First-principles data

- amorphous Al2O3 at an OH density of 7.2 nm⁻², with the O-Ru(C5H5)* product of RuCp2 + O-H* → O-Ru(C5H5)* + CpH, reaction Ru(C5H5)* + H2 → RuH(C5H5)* + H* (with that H on an atom that held the fragment), cell footprint 1.11 nm²: r2SCAN+rVV10 (remark: one patch of a glass that a learned potential made; the slab has a lower form) H–O separation at the saddle point for the bond that forms 1.23 Å, Ru–H separation at the saddle point for the bond that forms 1.71 Å, H-H distance at the transition state, for a bond that the reaction breaks 1.11 Å, lower bound on the imaginary frequency along the reaction coordinate at the transition state 879 cm^-1, ZPE contribution to the energy of the transition state measured from the separated reactants 0.08 eV